Calculated properties

transition-state theory on r2SCAN+rVV10 run on amorphous SiO2 with 4.1 OH per nm², reaction O-H* + Ru(acac)3 → O-Ru(acac)2* + Hacac (Ru(acac)3 = tris(acetylacetonato)ruthenium) at a full inhibitor layer of acetic acid (bound by AcOH + OH* → C2H3O2* + H2O; 3.4 per nm²), 1.45 nm² cell, gas at 10 Pa (remark: not checked against measurements; an unconfirmed saddle; crowded by its periodic images; one patch of a glass that a learned potential made; the slab has a lower form; with estimated vibrations) finished: activation energy for reaction out of the adsorbed state from the Arrhenius equation at 250 °C = 2.38 eV, log10 of the prefactor of the reaction from the adsorbed state in s⁻¹ at 250 °C = 10.5, log10 of the surface reaction rate constant relative to the adsorbed state, k in s⁻¹, T = 250 °C = -12.4